Q: What does HISS give for HgNa2SiTe4 (I-42m)?
A: The theoretical energy gap is 1.38 eV.

Q: What does HSE06+D3(BJ) give for BiSSbTe2 (P2/m)?
A: The theoretical energy gap is 0.28 eV.

Task: estimate the PBEsol result for L21 Co2GaTa (biaxially strained by -2.4% in the (001) plane).
Answer: theoretical energy gap 0.00 eV

Task: estimate the HSE06 result for CuFe2Pd4Pt (Cmmm).
Answer: theoretical energy gap 0.00 eV

Q: What does HSE06 give for AgCuIn2S2Se2 (P1)?
A: The theoretical energy gap is 1.09 eV.

Q: What does DD-r²SCANH give for ordered Ba0.5Sr0.5O2 (Pmmm) ((1,1) superlattice)?
A: The theoretical energy gap is 5.48 eV.

Task: estimate the evGW0@r²SCAN result for LiNaO4SiSr (I-4) (biaxially strained by -3% in the (001) plane).
Answer: theoretical energy gap 7.63 eV

Q: What does PBEsol give for Al3Ga3InP4Sb3 (Cm)?
A: The theoretical energy gap is 0.26 eV.